| Compound | Space group | Case | Functional | Remark | Result |
|---|---|---|---|---|---|
| IGZO (ZnInGaO4) | R3m, #160 | Sn_In center, ordered model, q = +1, n_def = 1×10²⁰ cm⁻³, without phonon-carrier scattering | HSE06 (partly with r²SCAN force constants) + T-matrix and Boltzmann transport | the same calculation in r2SCAN missed its lab check on dopants that give free carriers; the defect's scattering is probably a little low; the real, disordered material conducts heat much less well | average phonon-defect scattering rate at 0.5 THz due to force-constant changes only 0.0025 ns⁻¹; average phonon-defect scattering rate at 1 THz due to force-constant changes only 0.035 ns⁻¹; average phonon-defect scattering rate at 1.5 THz due to force-constant changes only 0.15 ns⁻¹; average phonon-defect scattering rate at 2 THz due to force-constant changes only 0.44 ns⁻¹; average phonon-defect scattering rate at 3 THz due to force-constant changes only 34 ns⁻¹; average phonon-defect scattering rate at 4 THz due to force-constant changes only 13 ns⁻¹ |
| pristine Mo(110) | - | reaction Hf(NMe2)4 → Hf(NMe2)3* + NMe2* (Hf(NMe2)4 = tetrakis(dimethylamido)hafnium) at a full inhibitor layer of aniline (bound by aniline → C6H6N* + ½ H2; 2.6 per nm²), 1.54 nm² periodic slab, gas held at 10 Pa | transition-state theory on optB88-vdW//r²SCAN+rVV10 | not checked against measurements; from a constrained structure, not a true saddle; with estimated vibrations | log10 of the rate constant from the adsorbed state in s⁻¹ at 250 °C -21.5 |